Simulation summary

compound & case & method & remark & result \\
\hline
amorphous Si3N4 with 4.3 NH2 and 4.3 NH per nm² & reaction N-[C2H6ClSi]* + Ru(EtCp)2 → N-Ru(EtCp)* + [C2H6ClSi]EtCp (Ru(EtCp)2 = bis(ethylcyclopentadienyl)ruthenium) at a full inhibitor layer of dichlorodimethylsilane (bound by SiMe2Cl2 + H* → SiC2H6Cl* + HCl; 2.6 per nm²), 1.16 nm² cell & rev-vdW-DF2//r2SCAN+rVV10 & not checked against measurements; from a constrained structure, not a true saddle; its edge-sharing tetrahedra may be unusually reactive; one patch of a glass that a learned potential made; the slab has a lower form & transition-state energy (relative to the separated reactants) 5.44 eV; activation barrier (from the adsorbed state) 6.20 eV \\
a-SiO2 with an OH site density of 4.1 sites/nm² & reaction O-H* + Ru(tmm)(CO)3 → O-Ru(CO)3(tmm·H)* (Ru(tmm)(CO)3 = tricarbonyl(trimethylenemethane)ruthenium) at a full inhibitor layer of (3-aminopropyl)triethoxysilane (bound by APTES + H* → SiC7H18NO2* + C2H6O; 1.4 per nm²), less one molecule per cell,, simulation cell cross-section 1.45 nm² & HSE06-D3(BJ)//r2SCAN+rVV10 & not checked against measurements; from a constrained structure, not a true saddle; one patch of a glass that a learned potential made; the slab has a lower form & transition-state energy (relative to the separated reactants) 0.73 eV; activation barrier (from the adsorbed state) 1.61 eV; shift of the transition-state energy by the inhibitor (inhibited less uninhibited surface, each at its best site) 0.61 eV \\
Ru (0001), bare & reaction [S]* + Ru(tmm)(CO)3 → [S]Ru(tmm)(CO)2* + CO (Ru(tmm)(CO)3 = tricarbonyl(trimethylenemethane)ruthenium) at a full inhibitor layer of benzenethiol (bound by PhSH → C6H5* + S* + ½ H2; 1.9 per nm²), simulation cell cross-section 1.57 nm² & rev-vdW-DF2//r2SCAN+rVV10 & not checked against measurements; an unconfirmed saddle & transition-state energy (relative to the separated reactants) 1.01 eV; activation barrier (from the adsorbed state) 1.54 eV \\
W (110), bare & reaction Si2Cl6 → Si2Cl3* + Cl* + Cl* + Cl* (in which further bonds part too), simulation cell cross-section 1.13 nm² & r2SCAN+rVV10 & this method missed its lab check on barriers & transition-state energy (relative to the separated reactants) -0.75 eV \\
clean TiN(100) & reaction RuO4 → RuO2* + O* + O* (in which further bonds part too), simulation cell cross-section 1.16 nm² & RPBE//r2SCAN+rVV10 & r2SCAN+rVV10 missed its lab check on barriers; a higher saddle may lie on the way; other bonds change too & transition-state energy (relative to the separated reactants) -4.19 eV \\
a-HfO2 with an OH site density of 6.7 sites/nm² & reaction Hf(NMe2)4 → HfC8H24N4(H)* (in which the surface's O-H bond parts, with what it took from the surface in brackets; Hf(NMe2)4 = tetrakis(dimethylamido)hafnium) at a full inhibitor layer of trimethoxy(propyl)silane (bound by Si(nPr)(OMe)3 + H* → SiC5H13O2* + CH4O; 2.5 per nm²), less one molecule per cell,, simulation cell cross-section 1.19 nm² & ωB97M-V//r2SCAN+rVV10 & not checked against measurements; one patch of a glass that a learned potential made & transition-state energy (relative to the separated reactants) -0.64 eV; activation barrier (from the adsorbed state) 0.41 eV; shift of the transition-state energy by the inhibitor (inhibited less uninhibited surface, each at its best site) 2.00 eV; reaction energy (from the separated reactants to the adsorbed products) -1.14 eV \\
amorphous Al2O3 with 7.2 OH per nm² & reaction O-[C4H12NSi]* + Hf(NMe2)4 → O-Hf(NMe2)3* + [C4H12NSi]NMe2 (Hf(NMe2)4 = tetrakis(dimethylamido)hafnium) at a full inhibitor layer of bis(dimethylamino)dimethylsilane (bound by SiMe2(NMe2)2 + H* → SiC4H12N* + C2H7N; 1.8 per nm²), less one molecule per cell,, 1.11 nm² cell & r2SCAN+rVV10 & not checked against measurements; from a constrained structure, not a true saddle; one patch of a glass that a learned potential made; the slab has a lower form & transition-state energy (relative to the separated reactants) 0.04 eV \\